Calculations on tetragonal W₂RuNi (space group I4/mmm) (in the W₂RuPt lattice) with r2SCAN yield a mean distance to the nearest neighbour of 2.759 Å and a mean distance from the Ni site to its 12 nearest neighbours of 2.764 Å.
With r2SCAN, we obtain for alpha-TiPt (shear strain of +1.12% between the [100] and [010] directions) a mean distance to the nearest neighbour of 2.727 Å, a shortest distance from Ti to its first shell of neighbours of 2.727 Å and a longest distance from Ti to its first shell of neighbours of 3.001 Å.